Computed values

La3AlO6 [Cmc21], calculated at 600 K; DFT-r2SCAN; lattice thermal conductivity along the a axis within a single 100 nm grain: 1.4 W/(m·K); b-axis lattice thermal conductivity of a single 100 nm grain: 1.2 W/(m·K); c-axis κ_ph within one 100 nm crystallite: 1.9 W/(m·K)
ZnScAlS4 [Imma], calculated at 600 K; DFT-r2SCAN; lattice thermal conductivity along the a axis within a single 100 nm grain: 2.5 W/(m·K); b-axis lattice thermal conductivity of a single 100 nm grain: 2.5 W/(m·K); c-axis κ_ph within one 100 nm crystallite: 2.3 W/(m·K)
aluminium selenite [P63/m], calculated at 600 K; DFT-r2SCAN; lattice thermal conductivity along the a axis within a single 100 nm grain: 1.3 W/(m·K); b-axis lattice thermal conductivity of a single 100 nm grain: 1.3 W/(m·K); c-axis κ_ph within one 100 nm crystallite: 4.4 W/(m·K)
monoclinic sodium manganese(III) oxide, calculated at 300 K; r2SCAN+U; lattice thermal conductivity along the a axis within a single 100 nm grain: 6.3 W/(m·K); b-axis lattice thermal conductivity of a single 100 nm grain: 22 W/(m·K); c-axis κ_ph within one 100 nm crystallite: 4.2 W/(m·K)